Calculated properties

With optB88-vdW, we obtain for OsO₄ in I-42m, #121 (at a pressure of 6 GPa) a calculated energy gap of 2.60 eV.
Calculations on CaMoAsO₆ in P312, #149 (lattice fixed to that of BaMoAsO₆) with DFT-r2SCAN (remark: without LO-TO splitting) yield a top zone-centre optical mode of 694 cm⁻¹.
Calculations on ScHf2Cu3 in P4/mmm (on the lattice of ScHf2Rh3) with HISS yield a calculated energy gap of 0.00 eV.
With evGW@r2SCAN, we obtain for GaAsSiS in P3m1 a calculated minimum direct band gap of 2.593 eV.
Calculations on SrYPtGa in Amm2, #38 with r2SCAN-L yield a formation energy per atom of -0.77 eV atom⁻¹.
With HISS, we obtain for Sr₂NiCuAs₂ in P-6m2, #187 a D(E) averaged from about 0.2 eV below to about 0.2 eV above EF of 0.184 states/eV per atom, a modulus of rigidity (Hill average) of 37.58 GPa, a VRH-averaged elastic modulus E of 95.37 GPa, a single-crystal elastic constant C11 of 135.0 GPa, a single-crystal elastic constant C12 of 68.09 GPa and a single-crystal elastic constant C13 of 30.44 GPa.
With HSEsol, we obtain for B₇P₂As₃Sb₂ in R3m, #160 a calculated energy gap of 0.91 eV.
Calculations on MgLa2Al7 in P-4m2 with DFT-r2SCAN yield a D(E) averaged from about 0.2 eV below to about 0.2 eV above EF of 0.508 states/eV per atom.